crystal; space group; system; functional; remark; result; measured
Sc8PdCu2; C2/m, No. 12; -; PET-MAD-S 1.6 (machine-learned potential); without LO-TO splitting; maximum zone-center phonon frequency (no LO-TO splitting) 269 cm-1; -
copper zinc tin selenide; I-42m, No. 121; Sn-site Ti (TiSn), on 1 of 5 sublattice sites; HISS; -; "calculated widest band gap in the vicinity of the Fermi level 1.391 eV; calculated energy gap between occupied and unoccupied states 1.391 eV"; undoped Cu2ZnSnSe4 (kesterite, I-4): band gap 1.0 eV (approximate value)
Nb7S12; C2/m, No. 12; 2D form, 1-layer; vdW-DF3-opt2; doubtful: it includes the strain energy of another functional's geometry; ΔH_f -1.26 eV/atom; -
Ti2Se3; P21/m, No. 11; (010) slab, 7.0 Å thin film; r2SCAN meta-GGA; -; surface energy 0.73 J/m2; -
24R-carborundum; R3m, No. 160; Si-site Ga (GaSi) (site 3 of 8), 12.5% Ga-doped; SOGGA11; -; calculated energy gap between occupied and unoccupied states 0.000 eV; -
InGa3Al2N6; P31m, No. 157; N-site C (CN) (next to 1 Al and 3 Ga), on 1 of 18 sublattice sites; DFT (PBEsol); doubtful: the moment doesn't fit the electron count, so bands are partly filled on this k-mesh; "net spin magnetic moment per cell 0.852 μB; largest local magnetic moment (spin contribution) 0.240 μB"; -
HfFe5; F-43m, No. 216; -; HSE12s; -; "DOS within ~0.4 eV of E_F 0.626 states/eV per atom; spin polarization P close to the Fermi level -44.33 %; largest local magnetic moment (spin contribution) 3.339 μB"; -
high-pressure clinoenstatite (magnesium metasilicate); C2/c, No. 15; Si-site Ag (AgSi), on 1 of 8 sublattice sites; SevenNet-0 (machine-learned potential); -; substitution energy 10.79 eV; -